We ran r2SCAN on InIrZr in P-62m and found that its average interband ε₂ between 800 and 2500 nm is 25.
When HfMgB4 in Immm is calculated with r2SCAN, the average interband ε₂ between 800 and 2500 nm is 11.
We ran r2SCAN on Ag3Pd3Sc2 in P63/mmc and found that its average interband ε₂ between 800 and 2500 nm is 37.
We ran r2SCAN on Ga2Pd8P in P4/mmm and found that its average interband ε₂ between 800 and 2500 nm is 37.
When Ir4YGe6 in I-42m is calculated with r2SCAN, the average interband ε₂ between 800 and 2500 nm is 11.
When Ti4InGe7 in I-4m2 is calculated with r2SCAN, the average interband ε₂ between 800 and 2500 nm is 38.
When Ga2ZnRuLa in P4/mmm is calculated with r2SCAN, the average interband ε₂ between 800 and 2500 nm is 13.
We ran r2SCAN on YIrB4 in Pbam and found that its average interband ε₂ between 800 and 2500 nm is 19.
We ran r2SCAN on Bi2Pd8Se in Immm and found that its average interband ε₂ between 800 and 2500 nm is 37.
When Ga3Ni2Sc in P6/mmm is calculated with r2SCAN, the average interband ε₂ between 800 and 2500 nm is 26.
We ran r2SCAN on Mn in Cmcm and found that its average interband ε₂ between 800 and 2500 nm is 25.
When Ca2BaSi6 in Immm is calculated with r2SCAN, the average interband ε₂ between 800 and 2500 nm is 21.
We ran r2SCAN+rVV10 on PtLa2Se in P63/mmc and found that its average interband ε₂ between 800 and 2500 nm is 25.
When Sc5SbTe4 in Immm is calculated with r2SCAN+rVV10, the average interband ε₂ between 800 and 2500 nm is 4.4.
When Al3Ag3Mg in R-3 is calculated with r2SCAN, the average interband ε₂ between 800 and 2500 nm is 16.
When Ir2Ba2Ge2B in C2/m is calculated with r2SCAN, the average interband ε₂ between 800 and 2500 nm is 14.
We ran r2SCAN on Ti2WRu in P4/mmm and found that its average interband ε₂ between 800 and 2500 nm is 28.
We ran r2SCAN on Au6RhZr2 in C2/m and found that its average interband ε₂ between 800 and 2500 nm is 31.
We ran r2SCAN on Al2In2Ba3 in C2/m and found that its average interband ε₂ between 800 and 2500 nm is 22.
We ran r2SCAN on Sr3Ir4Ga2 in C2/m and found that its average interband ε₂ between 800 and 2500 nm is 25.
We ran r2SCAN on Cu2RuSc8 in C2/m and found that its average interband ε₂ between 800 and 2500 nm is 35.
When In3IrSc3Ge2 in P-62m is calculated with r2SCAN, the average interband ε₂ between 800 and 2500 nm is 13.
When Zr3IrAu2Zn3 in P-62m is calculated with r2SCAN, the average interband ε₂ between 800 and 2500 nm is 34.
We ran r2SCAN on Ga4IrRh2Y in R-3m and found that its average interband ε₂ between 800 and 2500 nm is 24.